r2SCAN+rVV10 gives monoclinic Ag3HgCl6 (P21/c, #14) a mean Bader basin volume (Ag) of 18.5 Å³, a mean Bader basin volume (Hg) of 19.7 Å³ and a mean Bader basin volume (Cl) of 25.4 Å³.
DFT-r2SCAN predicts that the 193Ir Mössbauer spectrum of CaIr2Ga9 (P6/mmm) has an isomer shift against Ir metal (Ir) of 0.28 mm/s.
DFT-r2SCAN predicts that hexagonal WRu3 (P63/mmc, #194) has a plasma frequency of 5.35 eV, a rms Fermi velocity of 3.92 ×10⁵ m/s, a resistivity times mean free path of 7.34 ×10⁻¹⁶ Ω m², a lowest plasma frequency of 4.73 eV, a highest plasma frequency of 6.41 eV and a resistivity times mean free path along best axis of 4.96 ×10⁻¹⁶ Ω m².
DFT-r2SCAN gives orthorhombic LaAuZn2Ga (Imm2, #44) a reflectance (450 nm) of 50 %, a reflectance (550 nm) of 56 %, a reflectance (633 nm) of 59 % and a reflectance (650 nm) of 60 %.
DFT-r2SCAN gives NaSn2(AsO4)3 (R-3c) a mean Bader basin volume (Na) of 9.5 Å³, a mean Bader basin volume (Sn) of 9.6 Å³, a mean Bader basin volume (As) of 7.8 Å³ and a mean Bader basin volume (O) of 17.3 Å³.
DFT-r2SCAN predicts that NdOBr (P4/nmm) has a field gradient Vzz (O) of 0.61 ×10²¹ V/m², a field gradient's asymmetry (O) of 0.00, a quadrupole coupling size (O) of 0.376 MHz, a highest NQR line (O) of 0.113 MHz, a field gradient Vzz (Br) of -6.19 ×10²¹ V/m² and a field gradient's asymmetry (Br) of 0.00.
DFT-r2SCAN predicts that triclinic ordered Ba0.5Sr0.5Si2O2N2 (P1, #1) has a nearest neighbours (Si–O) of 1.61 Å, a nearest neighbours (Si–N) of 1.73 Å, a nearest neighbours (Sr–O) of 2.51 Å and a nearest neighbours (Ba–O) of 2.59 Å.
DFT-r2SCAN gives monoclinic Ba2Sr2Cu3CoO12 (Pm, #6) a mean Bader basin volume (Ba) of 19.5 Å³, a mean Bader basin volume (Sr) of 15.2 Å³, a mean Bader basin volume (Cu) of 7.4 Å³, a mean Bader basin volume (Co) of 6.6 Å³ and a mean Bader basin volume (O) of 11.4 Å³.